Computed values

ωB97M-V/SMD//B3LYP-D4 gives the initial intermediate of aqueous acid hydrolysis with H3O⁺ of the Si-O bond in Si(OSiH3)F2-OSiH3, a cluster model for SiO2 (2 further explicit waters, etchant at 1 mol/L, associative path; at this point: adduct) a Si-O WBO (bond to leaving group) of 0.66, an intrinsic atomic orbital (IAO) charge on the Si center of 1.99 e and an IAO partial charge of the leaving oxygen atom of -0.99 e.
ωB97M-V/SMD//B3LYP-D4 gives the first reaction intermediate formed when the H2F3⁻ ion cleaves the Si-O bond of Si(OH)F2-OSi(OH)3 (a model cluster for SiO2) in aqueous solution (3 further explicit waters, etchant at 1 mol/L, associative path; at this point: adduct) a Si-O WBO (bond to leaving group) of 0.68, an intrinsic atomic orbital (IAO) charge on the Si center of 2.01 e and an IAO partial charge of the leaving oxygen atom of -1.03 e.
ωB97M-V/SMD//B3LYP-D4 gives the second intermediate in the aqueous cleavage of the Si-O bond of SiF3-OSiH3 (a cluster model of SiO2) by acetic acid (3 further explicit waters, etchant at 1 mol/L, associative path; at this point: adduct) a Si-O WBO (bond to leaving group) of 0.54, an intrinsic atomic orbital (IAO) charge on the Si center of 1.95 e and an IAO partial charge of the leaving oxygen atom of -0.99 e.
ωB97M-V/SMD//B3LYP-D4 predicts that the first transition state in the aqueous cleavage of the Si-O bond of Si-OH at a corner of the cube Si8O12, whose other corners bear H (a cluster model of SiO2) by H3PO4 (3 further explicit waters, etchant at 1 mol/L, associative path; at this point: Si-O forms) has a Si-O WBO (bond to leaving group) of 0.73, an intrinsic atomic orbital (IAO) charge on the Si center of 1.91 e, an IAO partial charge of the leaving oxygen atom of -0.86 e and a WBI(Si–O, forming) of 0.25.
ωB97M-V/SMD//B3LYP-D4 gives the first transition state in the aqueous cleavage of the Si-O bond of Si(CH3)2-O in the ring Si(CH3)2O(SiH2O) (a cluster model of a low-k organosilicate) by H3PO4 (3 further explicit waters, etchant at 1 mol/L, associative path; at this point: Si-O forms) a Si-O WBO (bond to leaving group) of 0.62, an intrinsic atomic orbital (IAO) charge on the Si center of 1.66 e, an IAO partial charge of the leaving oxygen atom of -0.98 e and a WBI(Si–O, forming) of 0.17.
ωB97M-V/SMD//B3LYP-D4 gives the second transition state in the aqueous cleavage of the Si-O bond of Si(OH)3-OH by water (helped by F⁻) (3 further explicit waters, etchant at 1 mol/L, associative path; at this point: 2 H transfers) a Si-O WBO (bond to leaving group) of 0.49, an intrinsic atomic orbital (IAO) charge on the Si center of 1.87 e and an IAO partial charge of the leaving oxygen atom of -0.84 e.
ωB97M-V/SMD//B3LYP-D4 predicts that the first transition state in the aqueous cleavage of the Si-O bond of Si(OH)F2-OH by H2F3⁻ (3 further explicit waters, etchant at 1 mol/L, associative path; at this point: Si-F forms and H transfer) has a Si-O WBO (bond to leaving group) of 0.77, an intrinsic atomic orbital (IAO) charge on the Si center of 2.04 e, an IAO partial charge of the leaving oxygen atom of -0.93 e and a WBI(Si–F, forming) of 0.10.
ωB97M-V/SMD//B3LYP-D4 predicts that the second transition state in the aqueous cleavage of the Si-O bond of Si(OSiH3)F2-OSiH3 (a cluster model of SiO2) by acid hydrolysis with H3O⁺ (no further explicit waters, etchant at 1 mol/L, associative path; at this point: Si-O breaks and H transfer) has a Si-O WBO (bond to leaving group) of 0.13, an intrinsic atomic orbital (IAO) charge on the Si center of 2.10 e and an IAO partial charge of the leaving oxygen atom of -0.87 e.